DFT results

When ZnLuNO (space group Pmma) is calculated with r2SCAN, the mean electron mass is 0.26 electron masses.
When GaIn$_3$Se$_3$S (space group R3m) (at 2 GPa) is calculated with rVV10 (remark: doubtful: the gap is so narrow that the bands may be crossed or inverted), the computed smallest direct gap is 0.061 eV.